Simulation summary

formula & space group & theory & formation energy [eV/atom] & lab value \\
\hline
Magnéli phase V5O9 & P-1 & GGA-PBE & -2.34 & formation enthalpy = -3380.4 kJ/mol (298 K) \\